Computed values

Q: What does B2GP-PLYP-D3(BJ)//ωB97X-D3(BJ) give for the gas-phase electron-impact dissociative ionization As(OH)3 + e⁻ → OH⁺ + As(OH)2 + 2e⁻ (remark: not checked against measurements)?
A: The 0 K thermochemical limit for the reaction is 16.80 eV.

Task: estimate the r2SCAN on r2SCAN+rVV10 geometries result for the reaction Si-CH3 + HCl → Si-Cl + CH4 of one molecule with one Si-CH3 bond in methylated silica glass (SiCOH) with three Si atoms per methyl group (simulation cell Si30C10O55H30) (attack on Si bonded to 3 O and 1 C, cleaving one typical 1.84 Å bond to C that carries 3 H and 1 Si, at 107°, 113° and 114° to that bond) (remark: not checked against measurements; the glass is a bond-switching model).
Answer: encounter complex energy relative to the infinitely separated molecule and glass -0.22 eV

Task: estimate the HSE06 on r2SCAN geometries result for an O atom (bonded to 1 In and 3 Zn; 3.50 Å from the defect) at an O vacancy holding one H (charge +1; as H on metal; the missing O was bonded to 1 In, 1 Ga and 2 Zn; nearest metals Zn at 1.6 Å, In at 2.0 Å, Ga at 2.5 Å, Zn at 3.1 Å and Zn at 3.3 Å) in amorphous In-Ga-Zn oxide (In:Ga:Zn = 1:1:2) (remark: such values missed their lab check; a learned potential made the glass; includes a lasting rearrangement of the glass).
Answer: ¹⁷O NMR quadrupolar coupling parameter C_Q -1.48 MHz

Q: What does r2SCAN+rVV10 with HSE06 band edges give for Br_Se in monoclinic arsenic triselenide (occupying 4e with 2 As neighbours at an average 2.43 Å) (remark: this method missed its lab check on levels)?
A: The no-phonon line energy for hole trapping by the defect in charge state 0 is 1.01 eV, the relaxation energy for hole capture in charge state 0 is 0.38 eV, the avg. phonon energy (h⁺ capture at q = 0) is 11 meV, the lower bound on the Huang–Rhys factor S for hole capture in charge state 0 is 35.4, the classical hole capture barrier (q = 0) is 0.25 eV and the luminescence band width at 300 K for capture of a hole by the defect with charge 0 is 0.33 eV.

Q: What does r2SCAN+rVV10 give for an isolated slab with 8 metal-atom layers built from bulk P21/c Hf0.5Zr0.5O2 in the (110) orientation (Hf and Zr on alternating planes, each surface covered with 4 H2O per 38 Å² cell) (remark: not checked against measurements; some molecules are loosely bound and turn easily; sensitive to the arrangement of H)?
A: The mean Bader charge of the cations in cation layer 1 from the higher-vacuum-level face is 2.68 e, the mean Bader charge of the cations in cation layer 2 from the higher-vacuum-level face is 2.67 e, the mean Bader charge of the cations in cation layer 3 from the higher-vacuum-level face is 2.67 e, the mean Bader charge of the cations in cation layer 4 from the higher-vacuum-level face is 2.67 e, the mean Bader charge of the cations in cation layer 5 from the higher-vacuum-level face is 2.67 e and the mean Bader charge of the cations in cation layer 6 from the higher-vacuum-level face is 2.66 e.

Q: What does RPBE//r2SCAN+rVV10 give for the etch step (*Ge)(*GeH)2GeH + H2O(g) → (*Ge)(*GeH)2Ge(OH) + H2(g) (H2O replacing H) on Ge(110), with one H on each top Ge atom (1.36 nm² cell) (remark: r2SCAN+rVV10 missed its lab check on barriers)?
A: The E(TS) − E(adsorbed reactants) is 1.89 eV, the E(TS) − E(separated reactants) is 1.95 eV, the reverse activation barrier with respect to the adsorbed final state is 1.82 eV and the overall Ea (max. rise from any state to a later one, incl. desorption) is 1.95 eV.

Task: estimate the rev-vdW-DF2 result for the band of the bend of OH bonded to two Hf (the 3rd highest in wavenumber of 4 such; one mode per cell) at the reacting site after the step O-H* + Hf(OMe)4 → O-Hf(OMe)3* + MeOH on hydroxylated monoclinic HfO2(-111), with 2.3 terminal OH and 2.3 bridging OH per nm² (1.3 nm² cell) (remark: not checked against measurements; the product may have lower forms).
Answer: per-cell infrared absorption intensity for light polarized normal to the surface 14 km/mol

Task: estimate the r2SCAN on PBEsol geometries result for Ta lattice sites left vacant at random in cubic tantalum nitride in Fm-3m (5.8 defects per 100 lattice sites, i.e. 12% of the Ta sublattice) (remark: the perfect host distorts too).
Answer: approximate Ta share of the projected DOS at the Fermi level 85 % and approximate N share of the projected DOS at the Fermi level 15 %

Task: estimate the rev-vdW-DF2 result for the reaction of Co(tmeda)Cl2* with AlH2* to form Co(tmeda)Cl* and AlH2Cl* on Al/Co-terminated CoAl(110) (tmeda: tetramethylethylenediamine) (remark: this method missed its lab check; only an estimate, as no saddle converged; further bonds break past the saddle).
Answer: ETS − EIS, with the reactants adsorbed separately as the initial state 0.81 eV

Q: What does B2GP-PLYP-D3(BJ)//ωB97X-D3(BJ) give for the gas-phase electron-impact dissociative ionization C2H + e⁻ → H⁺ + C2 + 2e⁻ (parent molecule: ethynyl radical) (remark: not checked against measurements)?
A: The 0 K thermochemical limit for the reaction is 18.43 eV.

Q: What does scalar-relativistic CCSD(T) give for a pair of neutral Y and I atoms in vacuum (state: lowest found, energy reference: free atoms) (remark: not checked against measurements)?
A: The V(r = 1.8 Å) is 12.50 eV, the V(r = 2 Å) is 3.632 eV, the V(r = 2.2 Å) is -0.855 eV and the V(r = 2.4 Å) is -2.987 eV.

Task: estimate the harmonic transition-state theory on optB88-vdW//rev-vdW-DF2 result for the dissociation of adsorbed Mo(NH3)Cl2 into adsorbed Mo(NH2)Cl2 and H on Mo/N-terminated β-Mo2N(001) (remark: the same calculation in rev-vdW-DF2 missed its lab check on barriers; a much lower path may exist).
Answer: log₁₀ of the forward rate constant kf (s⁻¹) at 200 °C 0.2, log₁₀ of the forward rate constant kf (s⁻¹) at 300 °C 2.4, log₁₀ of the forward rate constant kf (s⁻¹) at 400 °C 3.9 and base-10 logarithm of the per-site reverse rate constant in s⁻¹ at 300 °C and unit coverages -1.8

Q: What does r2SCAN give for an isolated [100] nanowire with a diameter of 0.59 nm, made of cubic rhodium silicide in P2_13 (10 atoms/cell, cell formula Rh5Si5, 300 K, I ∥ wire axis) (remark: not checked against measurements; partly reconstructed from the ideal cut)?
A: The ballistic conductance Gb is 1.00 G₀, the Sharvin conductance per unit cross section GSh/A is 0.283 ×10¹⁵ S/m², the per-area ballistic conductance ratio (G/A)/(G/A)_bulk is 2.95 and the σ/σ_bulk (same constant τ) is 6.45.

Task: estimate the r2SCAN result for Si substituting for W at the (211) twin boundary in C11b WSi2 (a single antisite in a boundary cell of area 0.85 nm²) (remark: not checked against measurements).
Answer: Rice-Wang change in cleavage energy per antisite atom, negative when the antisite atom embrittles, with the atom at its minimum-energy site on either fracture surface -2.46 eV, work-of-separation change per unit area with the antisite atom at its lowest-energy site on either fracture surface -0.46 J m⁻² and fracture-surface segregation energy of an antisite atom in WSi2, from a bulk substitutional site to its most stable site on either fracture surface, negative if bound -5.03 eV

Task: estimate the B3LYP-D4/C-PCM result for the second intermediate in the aqueous cleavage of the Zr-N bond of Zr(OH)3-NH2 (a cluster model of the oxidised surface of a nitride of Zr) by H3PO4 (3 further explicit waters, etchant at 1 mol/L, a path on which the metal first binds the new group; at this point: with the bond whole and a new group other than water on the metal).
Answer: r(Zr–N_leaving) 2.354 Å

Q: What does r2SCAN give for an O atom (bonded to 1 In, 1 Ga and 1 Zn; 2.94 Å from the defect) at an O vacancy holding one H (charge +1; as H on metal; the missing O was bonded to 1 In, 1 Ga and 1 Zn; nearest metals Zn at 1.9 Å, In at 2.2 Å, Zn at 2.7 Å, Ga at 2.9 Å and In at 3.2 Å) in underdense amorphous InGaZnO4 of density 5.24 g/cm³ (remark: such values missed their lab check; a learned potential made the glass)?
A: The ¹⁷O NMR quadrupolar coupling parameter C_Q is 5.71 MHz and the quadrupolar asymmetry is 0.24.

Q: What does LC-ωPBE-D3(BJ)/SMD//B3LYP-D4 give for the aqueous cleavage of the Si-O bond of Si(OH)3-OSiH3 (a cluster model of SiO2) by water (helped by NH3) (3 further explicit waters, etchant at 1 mol/L, associative path) (remark: this method missed its lab check)?
A: The activation free energy at 25 °C (largest rise from the reactants or any earlier minimum) is 64.7 kJ mol⁻¹ and the log10 of the per-bond transition state theory rate in s⁻¹ at 25 °C in 1 M etchant is 1.5.

Q: What does HSE06 on r2SCAN geometries give for an O atom (neighbours Ga at 1.87 Å (which has 4 O), Ga at 1.88 Å (3 O), In at 2.15 Å (5 O); 3.97 Å from the defect) at an O vacancy holding one H (charge 0; as H on metal; the missing O was bonded to 3 In and 1 Ga; nearest metals In at 2.1 Å, In at 2.4 Å, Ga at 2.6 Å, In at 3.0 Å and In at 3.0 Å) in amorphous multicomponent oxide with In, Ga and Zn cations in a mole ratio of 4:1:1 (remark: a learned potential made the glass; this form is never the stable one in HSE06)?
A: The spin-up minus spin-down s-electron count in the atomic PAW sphere is 0.005 electrons and the p-electron spin moment of the atom within its PAW sphere is 0.052 electrons.

Task: estimate the optB88-vdW//rev-vdW-DF2 result for the Mo(110) surface reaction step N(CH3)2(s) + N2H4(s) → HN(CH3)2(s) + NH2NH(s), with (s) denoting an adsorbed surface species (remark: not checked against measurements).
Answer: ΔE of reaction with adsorbates at infinite separation -0.53 eV

Task: estimate the HSE06 result for Ti_Si in diamond cubic silicon.
Answer: shortest Ti–Si separation, defect charge 0 2.46 Å and magnitude of the Ti displacement from its lattice site for defect charge 0 0.22 Å

Q: What does r2SCAN + a wind-force scattering model give for the hop of a single V impurity into an adjacent W vacancy in cubic tungsten in Im-3m (d = 2.74 Å, Δ(x, y, z) = (0.5, 0.5, 0.5) in fractional coordinates) (remark: this method missed its lab check; the calculated sign isn't robust; its sign is often wrong in transition metals)?
A: The electron-wind parameter K = ρZ_wind for I ∥ jump vector, counted negative when the wind drives the atom along the electron flow is 19 micro-ohm cm.

Task: estimate the ωB97X-D3(BJ) result for the transition state of the gas-phase reaction Ru(EtCp)(dmpd) + Si(OH)4 → Ru(OSi(OH)3)(EtCp) + Hdmpd (singlet path; second reactant: a molecular model of a silanol, in a model with no Si-H; surface modeled: silica; Hdmpd: 2,4-dimethyl-1,3-pentadiene, dmpd: 2,4-dimethylpentadienyl).
Answer: interatomic distance R(H-C) of the incipient bond 1.38 Å and MBO(H···C) for the bond being formed 0.56

Q: What does r2SCAN give for an Mg atom inserted into amorphous MgSiO3 (charge state +2, ground-state site in each structural model, averaged over models) (remark: this method missed its lab check; a learned potential made the glass)?
A: The shortest Mg–X distance (X = any atom) is 1.94 Å.

Q: What does RPBE//rev-vdW-DF2 give for the reaction Ru(acac)3(g) + 4 SiH2I2(g) → RuSi(s) + SiI4(g) + 3 CH3CHO(g) + 2 CH3CCH(g) + 2 SiI2(g) + 3 CO(g) + 9/2 H2(g) (acac: acetylacetonate) (remark: this method missed its lab check, putting depositions too far uphill)?
A: The ZPE-uncorrected reaction energy (electronic energies only) is 7.55 eV, the reaction free energy at 200 °C with each gas at 1 bar is -1.03 eV, the reaction free energy at 300 °C with each gas at 1 bar is -2.61 eV and the reaction free energy at 400 °C with each gas at 1 bar is -4.19 eV.

Q: What does r2SCAN + T-matrix and Boltzmann transport give for B_i in cubic aluminum arsenide (charge state +1, free-carrier scattering neglected, defect concentration 1 × 10²⁰ cm⁻³) (remark: this method missed its lab check on dopants that give free carriers; the defect's scattering is probably a little low)?
A: The lattice thermal conductivity at 300 K with a boundary scattering length of 20 nm is 6.78 W m-1 K-1, the lattice thermal conductivity at 300 K with a boundary scattering length of 100 nm is 13.5 W m-1 K-1 and the lattice thermal conductivity at 300 K with a boundary scattering length of 1000 nm is 21.9 W m-1 K-1.

Q: What does PBEsol + non-self-consistent spin-orbit coupling on rescaled r2SCAN geometries give for an isolated [100] nanowire with a diameter of 0.95 nm, made of orthorhombic iridium monosilicide in Pnma (28 atoms per unit cell, composition Ir14Si14)?
A: The density of states at the Fermi level is 0.623 states/(eV atom).

Q: What does r2SCAN ΔSCF on r2SCAN+rVV10 geometries give for a C atom (in C4H12NSi; bonded to 2 H, N and C; one of 2 alike) of the adsorbed product of the step O-H* + SiH2(NEt2)2 → O-SiH2(NEt2)* + HNEt2 on amorphous SiO2 with 4.1 OH per nm² (coverage 0.69 per nm²) (remark: its lab check passed, but had no case like this; one small patch, and a learned potential made the glass; the surface is metastable, as it has a lower form; the product may have lower forms)?
A: The EB(C 1s) (adsorbate-free surface E_vac = 0, calibrated to one experimental line) is 291.14 eV.

Task: estimate the PBE0-D3(BJ)//ωB97X-D3(BJ) result for the gas-phase protolysis Rh(cod)Cp + HCl → Rh(cod)Cl + CpH (cod: 1,5-cyclooctadiene) (remark: the same calculation in ωB97M-V missed its lab check on activation energies; the saddle lies below the separated products).
Answer: 298 K activation enthalpy for the singlet channel measured from the separated-reactant asymptote 70.6 kJ mol⁻¹

Task: estimate the transition-state theory on r2SCAN+rVV10 result for the reaction pyrrole → C4H4N* + H* (by C-H scission, on the surface's metal atoms) on clean (100)-oriented TiN surface (surface cell area 1.16 nm², p = 10 Pa) (remark: this method missed its lab check on sticking probabilities; with estimated vibrations).
Answer: Arrhenius Ea of the reaction from the adsorbed state at 250 °C 1.47 eV, log10 of the forward prefactor in s⁻¹ at 250 °C, with the adsorbed state as the initial state 12.7, log10 of the surface reaction rate constant relative to the adsorbed state, k in s⁻¹, T = 250 °C -1.4, common logarithm of the rate coefficient for the reverse process (per second) at 250 °C 4.8 and log10 of the reaction probability per impingement at T = 250 °C -10.9

Task: estimate the r2SCAN-D4//PBE0-D3(BJ) result for the gas-phase reaction BMe2(acac) → BMe(acac) + Me (acac: acetylacetonato) (remark: not checked against measurements).
Answer: bond dissociation enthalpy at 298 K 202.8 kJ mol⁻¹

Q: What does PBEsol ΔSCF on r2SCAN+rVV10 geometries give for a C atom (bonded to H and 2 C; one of 2 alike) of intact adsorbed thiophene on clean (111) surface of copper (surface coverage 1.14 nm⁻²) (remark: not checked against measurements)?
A: The core-level C 1s binding-energy shift (relative to C bonded to H and 2 C in gaseous thiophene, after adding the adsorbate-free surface's work function) is -0.95 eV.

Q: What does DD-PBE0 give for interstitial H in amorphous In-Ga-Zn oxide (In:Ga:Zn = 1:3:6) (mean over samples, Fermi level at the conduction band minimum, against ½H2) (remark: a learned potential made the glass; the activation energy is too high, to judge by measurements)?
A: The E_f + Em (lowest formation energy, long-range migration barrier), q = +1 is 0.94 eV.